Relaxed structures from a DFT study of cyclo[CCH2CH2CHCHCH2CH2CH] adsorbed on Ir(211) precovered with 3.7 O per nm²

They can include metastable forms and reference structures, such as a clean host or a free molecule. Learned potentials proposed many of the starting structures, and made any amorphous part.

A slab (C8H11Ir72O4), relaxed in rev-vdW-DF2 with the first 36 atoms held:
95
Lattice="10.5678 0 0 -2.1136 10.3543 0 0 0 25" pbc="T T F"
Ir 9.511 0.863 6
Ir 7.397 2.589 6
Ir 5.284 4.314 6
Ir 3.17 6.04 6
Ir 1.057 7.766 6
Ir -1.057 9.492 6
Ir 3.523 0 6.788
Ir 1.409 1.726 6.788
Ir -0.705 3.451 6.788
Ir 7.75 5.177 6.788
Ir 5.636 6.903 6.788
Ir 3.523 8.629 6.788
Ir 5.988 0.863 7.575
Ir 3.875 2.589 7.575
Ir 1.761 4.314 7.575
Ir -0.352 6.04 7.575
Ir 8.102 7.766 7.575
Ir 5.988 9.492 7.575
Ir 0 0 8.363
Ir 8.454 1.726 8.363
Ir 6.341 3.451 8.363
Ir 4.227 5.177 8.363
Ir 2.114 6.903 8.363
Ir 0 8.629 8.363
Ir 2.466 0.863 9.151
Ir 0.352 2.589 9.151
Ir 8.806 4.314 9.151
Ir 6.693 6.04 9.151
Ir 4.579 7.766 9.151
Ir 2.466 9.492 9.151
Ir 7.045 0 9.938
Ir 4.932 1.726 9.938
Ir 2.818 3.451 9.938
Ir 0.705 5.177 9.938
Ir -1.409 6.903 9.938
Ir 7.045 8.629 9.938
Ir 9.493 0.838 10.693
Ir 7.379 2.567 10.727
Ir 5.278 4.292 10.712
Ir 3.148 6.025 10.701
Ir 1.052 7.734 10.719
Ir -1.066 9.477 10.708
Ir 7.751 5.173 11.436
Ir 1.397 1.714 11.464
Ir 9.843 3.436 11.489
Ir 5.628 6.877 11.473
Ir 3.492 8.591 11.489
Ir 1.393 10.323 11.461
Ir 5.985 0.88 12.295
Ir 3.885 2.584 12.274
Ir 1.789 4.32 12.289
Ir -0.38 6.063 12.3
Ir 8.1 7.771 12.265
Ir 6.002 9.511 12.277
Ir 0.017 0.007 13.105
Ir 8.514 1.704 13.094
Ir 4.217 5.202 13.056
Ir 0.019 8.61 13.1
Ir 6.314 3.415 13.182
Ir 2.177 6.908 13.343
Ir 2.432 0.819 13.756
Ir 0.403 2.56 13.786
Ir 8.779 4.314 13.804
Ir 6.676 6.016 13.814
Ir 4.666 7.809 13.784
Ir 2.435 9.5 13.775
Ir 0.621 5.099 14.527
Ir 6.991 8.665 14.585
Ir 4.956 10.288 14.602
Ir 4.825 1.68 14.651
Ir 2.848 3.554 14.657
Ir -1.356 6.897 14.7
O 7.037 4.312 14.904
C 2.009 6.395 15.383
H 1.367 8.421 15.678
O 6.223 0.96 15.918
H 3.944 5.552 15.932
O 8.243 8.173 15.894
O 3.956 2.748 16.022
C 2.863 5.317 15.965
C 1.599 7.538 16.305
H 9.67 4.164 16.517
C -0.074 4.892 16.543
C -0.616 6.275 16.682
H 2.474 7.82 16.918
H 8.993 6.313 17.227
C 0.361 7.306 17.208
H 1.08 3.266 17.27
H -0.153 8.269 17.347
C 2.433 4.933 17.382
C 1.015 4.348 17.473
H 3.148 4.198 17.778
H 2.532 5.831 18.018
H 0.684 6.978 18.214
H 0.649 4.443 18.515

A slab (C8H11Ir72O4), relaxed in rev-vdW-DF2 with the first 36 atoms held:
95
Lattice="10.5678 0 0 -2.1136 10.3543 0 0 0 25" pbc="T T F"
Ir 9.511 0.863 6
Ir 7.397 2.589 6
Ir 5.284 4.314 6
Ir 3.17 6.04 6
Ir 1.057 7.766 6
Ir -1.057 9.492 6
Ir 3.523 0 6.788
Ir 1.409 1.726 6.788
Ir -0.705 3.451 6.788
Ir 7.75 5.177 6.788
Ir 5.636 6.903 6.788
Ir 3.523 8.629 6.788
Ir 5.988 0.863 7.575
Ir 3.875 2.589 7.575
Ir 1.761 4.314 7.575
Ir -0.352 6.04 7.575
Ir 8.102 7.766 7.575
Ir 5.988 9.492 7.575
Ir 0 0 8.363
Ir 8.454 1.726 8.363
Ir 6.341 3.451 8.363
Ir 4.227 5.177 8.363
Ir 2.114 6.903 8.363
Ir 0 8.629 8.363
Ir 2.466 0.863 9.151
Ir 0.352 2.589 9.151
Ir 8.806 4.314 9.151
Ir 6.693 6.04 9.151
Ir 4.579 7.766 9.151
Ir 2.466 9.492 9.151
Ir 7.045 0 9.938
Ir 4.932 1.726 9.938
Ir 2.818 3.451 9.938
Ir 0.705 5.177 9.938
Ir -1.409 6.903 9.938
Ir 7.045 8.629 9.938
Ir 9.488 0.843 10.715
Ir 7.381 2.555 10.717
Ir 5.277 4.289 10.704
Ir 3.152 6.018 10.706
Ir 1.047 7.75 10.71
Ir -1.07 9.471 10.713
Ir 1.403 1.704 11.459
Ir 9.858 3.438 11.455
Ir 7.751 5.16 11.452
Ir 5.621 6.884 11.458
Ir 3.504 8.611 11.485
Ir 1.403 10.341 11.474
Ir 5.992 0.873 12.331
Ir 3.882 2.599 12.288
Ir 1.768 4.314 12.287
Ir -0.347 6.052 12.29
Ir 8.108 7.777 12.275
Ir 5.996 9.524 12.323
Ir 0.004 0.031 13.12
Ir 8.463 1.746 13.119
Ir 6.371 3.455 13.099
Ir 4.246 5.173 13.084
Ir 2.118 6.883 13.101
Ir 0.025 8.642 13.114
Ir 2.437 0.853 13.761
Ir 0.354 2.574 13.763
Ir 8.804 4.298 13.763
Ir 6.689 5.982 13.753
Ir 4.639 7.717 13.76
Ir 2.467 9.444 13.863
Ir 4.893 1.67 14.626
Ir 2.774 3.525 14.624
Ir 7.051 8.546 14.552
Ir 0.703 5.171 14.663
Ir -1.393 6.895 14.651
Ir 4.892 10.304 14.677
O 4.216 3.043 15.826
C 3.189 9.603 15.79
O 1.88 4.482 16.05
O -0.21 6.222 16.014
H 3.788 7.542 16.037
O 8.21 7.991 15.97
H 8.559 1.39 16.309
C 4.678 0.452 16.373
H 3.586 0.332 16.501
C 7.664 0.809 16.568
C 3.605 8.44 16.668
H 6.867 9.513 16.746
C 5.801 9.757 16.695
H 6.618 2.617 16.936
C 6.701 1.621 17.401
H 2.78 8.164 17.351
C 4.909 8.768 17.43
C 5.296 1.059 17.623
H 5.472 7.836 17.591
H 4.645 1.871 17.974
H 5.292 0.291 18.417
H 7.189 1.782 18.382
H 4.688 9.173 18.432

A slab (C8H11Ir72O4), relaxed in rev-vdW-DF2 with the first 36 atoms held:
95
Lattice="10.5678 0 0 -2.1136 10.3543 0 0 0 25" pbc="T T F"
Ir 9.511 0.863 6
Ir 7.397 2.589 6
Ir 5.284 4.314 6
Ir 3.17 6.04 6
Ir 1.057 7.766 6
Ir -1.057 9.492 6
Ir 3.523 0 6.788
Ir 1.409 1.726 6.788
Ir -0.705 3.451 6.788
Ir 7.75 5.177 6.788
Ir 5.636 6.903 6.788
Ir 3.523 8.629 6.788
Ir 5.988 0.863 7.575
Ir 3.875 2.589 7.575
Ir 1.761 4.314 7.575
Ir -0.352 6.04 7.575
Ir 8.102 7.766 7.575
Ir 5.988 9.492 7.575
Ir 0 0 8.363
Ir 8.454 1.726 8.363
Ir 6.341 3.451 8.363
Ir 4.227 5.177 8.363
Ir 2.114 6.903 8.363
Ir 0 8.629 8.363
Ir 2.466 0.863 9.151
Ir 0.352 2.589 9.151
Ir 8.806 4.314 9.151
Ir 6.693 6.04 9.151
Ir 4.579 7.766 9.151
Ir 2.466 9.492 9.151
Ir 7.045 0 9.938
Ir 4.932 1.726 9.938
Ir 2.818 3.451 9.938
Ir 0.705 5.177 9.938
Ir -1.409 6.903 9.938
Ir 7.045 8.629 9.938
Ir 9.493 0.838 10.704
Ir 7.384 2.564 10.71
Ir 5.27 4.296 10.703
Ir 3.143 6.023 10.707
Ir 1.048 7.727 10.722
Ir -1.067 9.468 10.71
Ir 1.4 1.708 11.461
Ir 9.851 3.428 11.478
Ir 7.739 5.159 11.463
Ir 5.623 6.887 11.458
Ir 3.495 8.592 11.482
Ir 1.399 10.328 11.461
Ir 5.994 0.875 12.296
Ir 3.888 2.591 12.276
Ir 1.79 4.313 12.291
Ir -0.382 6.077 12.306
Ir 8.104 7.785 12.286
Ir 5.997 9.496 12.287
Ir 8.479 1.726 13.106
Ir 6.34 3.457 13.109
Ir 4.249 5.203 13.073
Ir 0.031 8.617 13.098
Ir -2.09 10.353 13.106
Ir 2.165 6.915 13.362
Ir 2.458 0.843 13.76
Ir 0.411 2.547 13.781
Ir 8.758 4.316 13.763
Ir 6.686 6.026 13.772
Ir 4.626 7.758 13.767
Ir 2.458 9.514 13.771
Ir 0.615 5.078 14.517
Ir 4.931 1.7 14.647
Ir 2.835 3.557 14.636
Ir 7.01 8.689 14.626
Ir 7.045 0.002 14.664
Ir 9.165 6.806 14.694
C 1.983 6.382 15.395
H 1.259 8.375 15.711
H 3.928 5.559 15.936
O 8.343 8.086 15.886
O 6.114 1.027 16.024
O 4.026 2.816 15.959
C 2.851 5.309 15.966
O 6.111 9.663 16.044
C 1.533 7.499 16.328
H 9.691 4.042 16.478
C -0.068 4.788 16.524
C -0.637 6.156 16.678
H 2.398 7.812 16.942
H 1.127 3.182 17.231
H 8.96 6.167 17.2
C 0.309 7.201 17.231
C 2.429 4.889 17.375
H -0.236 8.142 17.397
C 1.029 4.259 17.45
H 3.165 4.168 17.759
H 2.5 5.778 18.026
H 0.644 6.855 18.227
H 0.656 4.326 18.491

A slab (C8H11Ir72O4), relaxed in rev-vdW-DF2 with the first 36 atoms held:
95
Lattice="10.5678 0 0 -2.1136 10.3543 0 0 0 25" pbc="T T F"
Ir 9.511 0.863 6
Ir 7.397 2.589 6
Ir 5.284 4.314 6
Ir 3.17 6.04 6
Ir 1.057 7.766 6
Ir -1.057 9.492 6
Ir 3.523 0 6.788
Ir 1.409 1.726 6.788
Ir -0.705 3.451 6.788
Ir 7.75 5.177 6.788
Ir 5.636 6.903 6.788
Ir 3.523 8.629 6.788
Ir 5.988 0.863 7.575
Ir 3.875 2.589 7.575
Ir 1.761 4.314 7.575
Ir -0.352 6.04 7.575
Ir 8.102 7.766 7.575
Ir 5.988 9.492 7.575
Ir 0 0 8.363
Ir 8.454 1.726 8.363
Ir 6.341 3.451 8.363
Ir 4.227 5.177 8.363
Ir 2.114 6.903 8.363
Ir 0 8.629 8.363
Ir 2.466 0.863 9.151
Ir 0.352 2.589 9.151
Ir 8.806 4.314 9.151
Ir 6.693 6.04 9.151
Ir 4.579 7.766 9.151
Ir 2.466 9.492 9.151
Ir 7.045 0 9.938
Ir 4.932 1.726 9.938
Ir 2.818 3.451 9.938
Ir 0.705 5.177 9.938
Ir -1.409 6.903 9.938
Ir 7.045 8.629 9.938
Ir 9.489 0.843 10.7
Ir 7.373 2.563 10.709
Ir 5.264 4.285 10.705
Ir 3.156 6.021 10.704
Ir 1.04 7.745 10.703
Ir -1.072 9.47 10.711
Ir 1.393 1.706 11.457
Ir 9.842 3.435 11.456
Ir 7.735 5.163 11.461
Ir 5.62 6.885 11.455
Ir 3.512 8.616 11.467
Ir 1.4 10.338 11.469
Ir 5.989 0.891 12.347
Ir 3.887 2.607 12.318
Ir 1.77 4.321 12.288
Ir -0.344 6.052 12.28
Ir 8.111 7.78 12.288
Ir 5.993 9.495 12.28
Ir 10.551 0.005 13.106
Ir 8.45 1.746 13.104
Ir 6.359 3.488 13.07
Ir 4.256 5.178 13.103
Ir 2.12 6.914 13.106
Ir 0.017 8.639 13.118
Ir 2.424 0.884 13.736
Ir 0.306 2.56 13.757
Ir 8.822 4.312 13.757
Ir 6.68 6.049 13.762
Ir 4.566 7.73 13.754
Ir 2.489 9.448 13.769
Ir 2.754 3.429 14.565
Ir 0.683 5.228 14.641
Ir 7.026 8.621 14.636
Ir 7.039 0.041 14.67
Ir -1.407 6.888 14.65
Ir 4.76 1.61 14.847
H 7.081 3.178 15.39
O 2.074 4.619 15.901
C 6.347 2.684 16.041
O -0.242 6.184 16.043
O 8.244 7.946 15.987
O 6.112 9.626 16.005
C 6.424 1.274 16.182
H 2.932 0.129 16.323
H 5.514 4.555 16.547
C 3.828 0.693 16.617
H 2.576 2.383 16.605
C 3.638 2.111 16.729
H 2.807 9.254 16.967
C 5.712 3.598 17.06
C 2.693 10.246 17.436
C 6.162 0.597 17.51
C 4.39 3.061 17.648
H 4.855 10.228 17.703
H 6.439 3.827 17.862
H 3.728 3.913 17.855
H 6.194 1.336 18.323
H 2.269 10.072 18.442
H 4.56 2.554 18.611
